r²SCAN, for the best-conducting or the mean polarisation run on Heusler GaPd2Li (remark: above a zero of ε1 at 4.61 eV that is too damped to count) finished: energy of the lowest plasmon for the best-conducting or the mean polarisation = 16.73 eV
r²SCAN, for the best-conducting or the mean polarisation run on InHgBa in Imm2, orthorhombic finished: energy of the lowest plasmon for the best-conducting or the mean polarisation = 7.57 eV
r²SCAN, for the best-conducting or the mean polarisation run on Pt2In3 in P-3m1 (remark: above a zero of ε1 at 1.45 eV that is too damped to count) finished: energy of the lowest plasmon for the best-conducting or the mean polarisation = 12.25 eV
r²SCAN, for the best-conducting or the mean polarisation run on ScPt2Sn in Fm-3m (remark: above a zero of ε1 at 2.37 eV that is too damped to count) finished: energy of the lowest plasmon for the best-conducting or the mean polarisation = 13.33 eV
r²SCAN, for the best-conducting or the mean polarisation run on AgTeS in P213, cubic finished: energy of the lowest plasmon for the best-conducting or the mean polarisation = 17.64 eV
r²SCAN+rVV10, for the best-conducting or the mean polarisation run on CsPdH4 in Cmcm, wavelength: 633, thickness: 10 finished: energy of the lowest plasmon for the best-conducting or the mean polarisation = 2.25 eV, photon energy at which transitions between bands give an ε2 of 1 for the best-conducting or the mean polarisation = 3.87 eV
r²SCAN+rVV10, for the best-conducting or the mean polarisation run on NaPtSi in Pnma finished: energy of the lowest plasmon for the best-conducting or the mean polarisation = 17.55 eV
r²SCAN, for the best-conducting or the mean polarisation run on BiK in P4/mmm, tetragonal (remark: above a zero of ε1 at 0.88 eV that is too damped to count) finished: energy of the lowest plasmon for the best-conducting or the mean polarisation = 3.70 eV